{"compound": "ordered CaSe0.25Te0.75", "space_group": "Cmmm", "method": "DFT-PBEsol", "lowest optical phonon at the zone centre (negative if imaginary) [cm⁻¹]": 58.73, "mean electronic relative permittivity": 6.669, "long-wavelength refractive index (mean over directions)": 2.582}
{"compound": "AlGaIn2Sb4", "space_group": "P-4m2", "method": "DFT (LDA)", "lowest optical phonon at the zone centre (negative if imaginary) [cm⁻¹]": 37.80}
{"compound": "K2NaBi", "space_group": "P63/mmc", "system": "-3% biaxial strain in the (0001) plane", "method": "DFT-HSE06", "lowest optical phonon at the zone centre (negative if imaginary) [cm⁻¹]": 33.19}
{"compound": "Cs2RbInI4", "space_group": "P2/m", "method": "DFT-PBEsol", "lowest optical phonon at the zone centre (negative if imaginary) [cm⁻¹]": 17.51, "mean electronic relative permittivity": 3.551, "long-wavelength refractive index (mean over directions)": 1.885}
{"compound": "1T-vanadium ditelluride", "system": "[1-100]–[11-20] shear strain: +6.75%", "method": "r2SCAN+D3(BJ)", "remark": "doubtful", "lowest optical phonon at the zone centre (negative if imaginary) [cm⁻¹]": 101.5}
{"compound": "carbon dioxide", "space_group": "Pa-3", "method": "rev-vdW-DF2", "remark": "doubtful: the result may have an error that comes from the set-up or the analysis", "lowest optical phonon at the zone centre (negative if imaginary) [cm⁻¹]": -195.5}
{"compound": "Sr3Al2As3P", "space_group": "C2", "system": "+2.4% uniaxial strain along [100]", "method": "DFT-r2SCAN", "lowest optical phonon at the zone centre (negative if imaginary) [cm⁻¹]": 58.79}
{"compound": "In3PSb2", "space_group": "Imm2", "method": "DFT (LDA)", "lowest optical phonon at the zone centre (negative if imaginary) [cm⁻¹]": 40.91}
{"compound": "Au3CaTi2", "space_group": "P4/mmm", "method": "DFT-PBEsol", "lowest optical phonon at the zone centre (negative if imaginary) [cm⁻¹]": 51.24}
{"compound": "AgAlO2", "space_group": "P63/mmc", "system": "+0.75% biaxial strain in the (11-20) plane", "method": "DFT-PBEsol", "lowest optical phonon at the zone centre (negative if imaginary) [cm⁻¹]": 55.61, "mean electronic relative permittivity": 6.038, "long-wavelength refractive index (mean over directions)": 2.457}
{"compound": "Ag3Ni2", "space_group": "R-3m", "method": "DFT-r2SCAN", "lowest optical phonon at the zone centre (negative if imaginary) [cm⁻¹]": 50.50}
{"compound": "N2PbSi", "space_group": "I-42d", "method": "DFT-HSE06", "lowest optical phonon at the zone centre (negative if imaginary) [cm⁻¹]": -202.2}
{"compound": "pyrite-type GeN2", "method": "DFT-PBEsol", "lowest optical phonon at the zone centre (negative if imaginary) [cm⁻¹]": 217.4, "mean electronic relative permittivity": 7.430, "long-wavelength refractive index (mean over directions)": 2.726, "birefringence (extraordinary less ordinary index)": 0.000}
{"compound": "SeTe2", "space_group": "P1", "system": "-0.5% biaxial strain in the (001) plane", "method": "HSE06+D3", "lowest optical phonon at the zone centre (negative if imaginary) [cm⁻¹]": 44.05}
{"compound": "CdSe3TeZn3", "space_group": "R3m", "method": "DFT-PBEsol", "lowest optical phonon at the zone centre (negative if imaginary) [cm⁻¹]": 30.51}
{"compound": "orthorhombic copper germanate", "system": "-1.5% uniaxial deformation along [010], cell otherwise fixed", "method": "rVV10", "remark": "not the ground state", "lowest optical phonon at the zone centre (negative if imaginary) [cm⁻¹]": 62.68}
{"compound": "CaScAu2Ga2", "space_group": "P-3m1", "system": "at 4 GPa", "method": "DFT-r2SCAN", "lowest optical phonon at the zone centre (negative if imaginary) [cm⁻¹]": 72.08}
{"compound": "Ge3C", "space_group": "P-4m2", "method": "DFT-PBEsol", "lowest optical phonon at the zone centre (negative if imaginary) [cm⁻¹]": 97.38}
{"compound": "LaPdHgGa2", "space_group": "I-4m2", "method": "SevenNet-l3i5 (machine-learned potential)", "lowest optical phonon at the zone centre (negative if imaginary) [cm⁻¹]": 21.89}
{"compound": "CsFH2Sr", "space_group": "P4/mmm", "system": "P = 1.5 GPa", "method": "PET-MAD-S 1.6 (machine-learned potential)", "lowest optical phonon at the zone centre (negative if imaginary) [cm⁻¹]": 53.35}
{"compound": "InGa3P4", "space_group": "R3m", "method": "GFN1-xTB (tight binding)", "lowest optical phonon at the zone centre (negative if imaginary) [cm⁻¹]": 46.25}
{"compound": "AsCsMg", "space_group": "C2/m", "method": "DFT-PBEsol", "lowest optical phonon at the zone centre (negative if imaginary) [cm⁻¹]": 44.26}
{"compound": "Cu2GeHgS2Te2", "space_group": "C2", "system": "+2% (010) biaxial strain", "method": "PET-OMat-S (machine-learned potential)", "lowest optical phonon at the zone centre (negative if imaginary) [cm⁻¹]": 37.94}
{"compound": "CuF6Ge", "space_group": "P-1", "method": "DFT-r2SCAN", "lowest optical phonon at the zone centre (negative if imaginary) [cm⁻¹]": 119.4}
{"compound": "Au2Si5Sr2Zn", "space_group": "Amm2", "system": "under uniaxial strain of +0.5% in the [100] direction", "method": "DFT-r2SCAN", "lowest optical phonon at the zone centre (negative if imaginary) [cm⁻¹]": 70.36}
{"compound": "PdPtTi2", "space_group": "Cmmm", "method": "EAM (force field)", "lowest optical phonon at the zone centre (negative if imaginary) [cm⁻¹]": 58.99}
{"compound": "Ta5V", "space_group": "Cmmm", "system": "+2.25% biaxial strain in the (010) plane, other dimensions held", "method": "SevenNet-l3i5 (machine-learned potential)", "lowest optical phonon at the zone centre (negative if imaginary) [cm⁻¹]": 65.24}
{"compound": "CdPb2S2Se", "space_group": "P-3m1", "method": "PET-OMAD-S (machine-learned potential)", "lowest optical phonon at the zone centre (negative if imaginary) [cm⁻¹]": 48.61}
{"compound": "PdPt7Si4", "space_group": "I-42m", "method": "DFT-HSE06", "lowest optical phonon at the zone centre (negative if imaginary) [cm⁻¹]": 79.39}
{"compound": "SiTe8V4", "space_group": "F-43m", "method": "SevenNet-l3i5 (machine-learned potential)", "lowest optical phonon at the zone centre (negative if imaginary) [cm⁻¹]": 51.94}
{"compound": "Al2CNOSc", "space_group": "R-3m", "system": "under uniaxial strain of +3% in the [11-20] direction", "method": "DFT-PBEsol", "lowest optical phonon at the zone centre (negative if imaginary) [cm⁻¹]": 111.3}
{"compound": "MgY2Ag", "space_group": "Fm-3m", "method": "DFT-PBEsol", "lowest optical phonon at the zone centre (negative if imaginary) [cm⁻¹]": 72.46, "electron-phonon coupling constant λ": 0.471, "electrons' mean free path at 300 K [nm]": 3.124}